When a (010)-oriented surface of AlRu3NbTi (space group Amm2) (film 4.3 angstroms in thickness) is calculated with r2SCAN, the electronic DOS in a window of about ±0.2 eV centered on the Fermi energy is 0.627 states/eV per atom. We ran HSE06 on a (100)-oriented surface of AlHf4P (space group I422) (film 13.1 angstroms in thickness) and found that its electronic DOS in a window of about ±0.2 eV centered on the Fermi energy is 0.374 states/eV per atom. When TiNb2Si2 (space group P4/mbm) is calculated with r2SCAN+SOC, the electronic DOS in a window of about ±0.2 eV centered on the Fermi energy is 0.253 states/eV per atom. We ran vdW-DF3-opt2 on a (110)-oriented surface of Zn2Ni3La (space group Cmcm) (film 12.2 angstroms in thickness) and found that its electronic DOS in a window of about ±0.2 eV centered on the Fermi energy is 0.665 states/eV per atom.